DFT results

We ran BEEF-vdW on ruthenium(VIII) oxide (RuO4) [C2/c] (under biaxial strain of +2% in the (001) plane) and found that its energy difference ΔE with respect to the unstrained lattice is 0.420 meV per atom and its direction-averaged in-plane stress σip (positive for tension) is 0.362 GPa.